Simulation summary

With PBEsol, we obtain for a neutral Si vacancy in ThSi [P63/mmc] (32-atom cell, Si-rich) a ΔEf of 1.74 eV.

With WC, we obtain for the point defect Au_Ru in orthorhombic RuB2 (1 in every 8 substituted) (remark: doubtful: it includes the strain energy of another functional's geometry) a ΔE_sub of 4.34 eV.

Calculations on monoclinic Si6C5Ge [Cm, No. 8] with WC yield a density of states within about 0.4 eV of the Fermi energy of 0.103 states/eV per atom.

Calculations on spinel CuTi2S4 [Fd-3m] with PBEsol (remark: doubtful) yield a density of states within about 0.4 eV of the Fermi energy of 0.457 states/eV per atom.

With SevenNet-l3i5+D3(BJ) (machine-learned potential), we obtain for BaSrSn2O4 [P21] a volume per atom of 18.7 Å3/atom.

With r2SCAN+D3(BJ)-ATM, we obtain for triclinic SbI3ClF7 [P1, No. 1] a me* of 4.10 mₑ.

Calculations on the (11-20) surface of In2CTe [R3m] (5.9 Å film) with PBEsol yield an ionisation energy of 4.66 eV.

Calculations on a nanosheet of tetradymite-type Bi2Se2Te (1-layer-thick film) with LDA yield an E_form of -0.19 eV per atom.